First-principles data

triclinic Ca<sub>2</sub>V<sub>2</sub>O<sub>7</sub>(100)/α-CdP<sub>2</sub>(010) interface by r²SCAN+rVV10 -> work of separation 0.453 J/m², shortest distance across 2.28 Å, interface dipole -0.180 eV
rhombohedral Ba<sub>3</sub>Nb<sub>2</sub>O<sub>8</sub>(0001) on a rhombohedral Cs<sub>2</sub>O(0001) substrate by r²SCAN+rVV10 with HSE06 band edges -> valence offset (film less substrate) -2.45 eV, conduction offset (film less substrate) 1.47 eV
hexagonal MoTe<sub>2</sub>(0001) on an orthorhombic Na<sub>2</sub>PtO<sub>2</sub>(011) substrate by r²SCAN+rVV10 with HSE06 band edges -> valence offset (film less substrate) -0.179 eV, conduction offset (film less substrate) -2.16 eV
Pm-3m FeRh(100) on Fm-3m TiC(100) by r²SCAN+rVV10 -> work of separation 4.55 J/m², shortest distance across 2.03 Å, contact potential -0.235 eV
tetragonal VNi<sub>3</sub>(101)/cubic La<sub>2</sub>Hf<sub>2</sub>O<sub>7</sub>(110) interface by r²SCAN+rVV10 -> shortest distance across 1.83 Å, interface dipole 1.27 eV
monoclinic NdSe<sub>2</sub>(100)/cubic BaSnO<sub>3</sub>(100) interface by r²SCAN+rVV10 -> work of separation 1.96 J/m², shortest distance across 2.47 Å, interface dipole 1.33 eV
cubic GaAs(111)B/trigonal CaCd<sub>2</sub>As<sub>2</sub>(0001) interface by r²SCAN+rVV10 -> work of separation 1.20 J/m², shortest distance across 2.58 Å, interface dipole 0.882 eV
CuAl2-type Zr<sub>2</sub>Fe by DFT-r2SCAN -> magnetic moment 0.52 μB/atom
bilayer with HfSe<sub>3</sub> on top of Bi<sub>2</sub>Te<sub>3</sub> by r²SCAN+rVV10 with HSE06 band edges (remark: this method failed a lab check: barrier for holes) -> hole barrier from the lower sheet into the upper 0.0955 eV
P63/mmc Zr(0001) on F-43m BN(111)B, fit 2 by r²SCAN+rVV10 (remark: this method failed a lab check: work of separation) -> work of separation 5.12 J/m²
monoclinic Nb<sub>2</sub>Se<sub>3</sub>(10-1)/hexagonal Hf<sub>2</sub>S(0001) interface by r²SCAN+rVV10 -> work of separation 2.86 J/m², shortest distance across 2.66 Å, contact potential 0.375 eV
F-43m BeTe(110) on I4/mmm Sr2TiO4(001) by r²SCAN+rVV10 -> work of separation 0.294 J/m², shortest distance across 3.41 Å, interface dipole 0.293 eV
cubic ScPt<sub>3</sub>(100)/monoclinic Y<sub>2</sub>S<sub>3</sub>(10-1) interface by r²SCAN+rVV10 (remark: this method failed a lab check: work of separation) -> work of separation 1.75 J/m²
hexagonal C(0001)/tetragonal AlInAs<sub>2</sub>(100) [zincblende (110)] interface, coincidence cell 2 by r²SCAN+rVV10 (remark: this method failed a lab check: work of separation) -> work of separation 0.248 J/m²
TlPbBi (Cmc21) by DFT-r2SCAN -> formation energy -0.05 eV/atom
orthorhombic Sr<sub>2</sub>PdO<sub>3</sub>(001) on a cubic InP(110) substrate by r²SCAN+rVV10 with HSE06 band edges -> valence offset (film less substrate) -0.786 eV, conduction offset (film less substrate) -0.138 eV
α-Pt<sub>2</sub>Si(101)/monoclinic Y<sub>2</sub>SiO<sub>5</sub>(10-1) interface by r²SCAN+rVV10 -> shortest distance across 1.74 Å, interface dipole 0.644 eV
cubic ZrO<sub>2</sub>(110)/cubic InP(110) interface by r²SCAN+rVV10 -> work of separation 0.781 J/m², shortest distance across 2.08 Å, interface dipole -1.61 eV
body-centered tetragonal In(001)/CrB-type TaB(010) interface, coincidence cell 2 by r²SCAN+rVV10 -> work of separation 3.74 J/m², shortest distance across 2.83 Å, contact potential -0.521 eV
4H-CdBr<sub>2</sub>(0001) [4H polytype] on a cubic InP(111)B substrate by r²SCAN+rVV10 with HSE06 band edges -> valence offset (film less substrate) -3.13 eV, conduction offset (film less substrate) -0.628 eV
R-3 ZnPdF6(01-12) on P21/m HfSe3(001) by r²SCAN+rVV10 with HSE06 band edges -> valence offset (film less substrate) -3.23 eV, conduction offset (film less substrate) -0.157 eV
InAs0.8125Sb0.1875/InAs on InAs(001) by HSE06 + SOC -> electron barrier from the first layer into the second -0.0530 eV, hole barrier from the first layer into the second 0.241 eV, calculated first layer's gap 0.112 eV, calculated second layer's gap 0.300 eV
cubic BaO(100) on a trigonal Si<sub>3</sub>N<sub>4</sub>(10-10) substrate by r²SCAN+rVV10 with HSE06 band edges -> valence offset (film less substrate) 1.46 eV, conduction offset (film less substrate) -1.45 eV
HfN(100)/single-layer MoTe<sub>2</sub> junction by r²SCAN+rVV10 -> unrelaxed work of separation 1.56 J/m², spacing 3.02 Å, work function of the contact 2.30 eV, change of vacuum level on adding the sheet 1.93 eV
rhombohedral LaCuO<sub>3</sub>(01-12)/half-Heusler VFeSb(110) Schottky contact by r²SCAN+rVV10 with HSE06 band edges (remark: this method failed a lab check: a barrier's change between two metals on one substrate) -> electron barrier 0.676 eV, hole barrier 0.768 eV
SrCa<sub>2</sub>O<sub>3</sub> (Immm, no. 71) by DFT-r2SCAN -> density 4.00 g/cm³, energy above competing phases 30 meV/atom, cohesive energy 5.52 eV/atom
Fm-3m Ag(110) on P212121 Ag2SiO3(001) by r²SCAN+rVV10 (remark: this method failed a lab check: work of separation) -> work of separation 1.77 J/m²
monolayer HfS2 on Mo(110) by r²SCAN+rVV10 with HSE06 band edges (remark: the sheet didn't stay whole; this method failed a lab check: a barrier's change between two contacts, against spectra) -> electron barrier 0.443 eV, hole barrier 1.61 eV
Ge/ZnS<sub>0.25</sub>Se<sub>0.625</sub>Te<sub>0.125</sub> heterojunction grown on Ge(110) by HSE06 + SOC -> hole barrier from the first layer into the second 1.39 eV, calculated first layer's gap 0.716 eV, calculated second layer's gap 2.15 eV
NbRu/Al<sub>2</sub>O<sub>3</sub> by DFT-r2SCAN (remark: a learned potential made the glass) -> work function of the parted electrode 4.05 eV, unrelaxed work of separation 2.17 J/m²
rutile IrO<sub>2</sub>(110)/wurtz-stannite Cu<sub>2</sub>CdSiS<sub>4</sub>(110) interface by r²SCAN+rVV10 -> shortest distance across 1.93 Å, interface dipole 1.36 eV
Pt<sub>3</sub>In<sub>7</sub> (Im-3m, no. 229) by DFT-r2SCAN -> magnetic moment 0.00 μB/atom